Computed values

Task: estimate the optB88-vdW//r2SCAN+rVV10 result for the reaction O-H* + Mo(NtBu)2(NMe2)2 → O-Mo(NtBu)2(NMe2)* + HNMe2 (Mo(NtBu)2(NMe2)2 = bis(tert-butylimido)bis(dimethylamido)molybdenum) on amorphous WO3 with 4.1 OH per nm² (a model of tungsten's native oxide) (1.46 nm² cell) (remark: not checked against measurements; a structure isn't fully relaxed; one patch of a glass that a learned potential made; other bonds change too; the product isn't quite the equation's).
Answer: reaction energy before product desorption, relative to the separated reactants -3.25 eV